First-principles data

NbW (#129)
functional: PET-OMAD-S (machine-learned potential)
elastic constant C44: 66.72 GPa
Poisson's ratio (Hill average): 0.347
longitudinal speed of sound in a polycrystal: 4.696 km/s
transverse speed of sound in a polycrystal: 2.271 km/s
elastic Debye temperature: 298.1 K

ordered Hf0.5Zr0.5Se0.75S0.5Te0.75 (#6)
functional: HSE06+D3(BJ)
volume: 25.2 Å³/atom

AlAuZr (#194), +1.5% uniaxial strain along [11-20]
functional: HSEsol
volume: 18.1 Å³/atom

AgAuHf8Rh2 (#139)
functional: LDA
density of states within about 0.4 eV of the Fermi level: 0.635 states/eV per atom

Ag5Pd (#65), +1.6% biaxial strain in the (100) plane
functional: HSE06
remark: without LO-TO splitting
top optical phonon: 158 cm-1

InZn3Zr4 (#123), on the lattice of Zr4Au3In
functional: HSE06
density of states within about 0.2 eV of the Fermi level: 0.717 states/eV per atom

Ga3P2Sb (#8)
functional: PBEsol
lowest optical phonon at the zone centre (negative if imaginary): 45.47 cm⁻¹

B2NAs (I-42d)
functional: r2SCAN
energy of formation: -0.15 eV/atom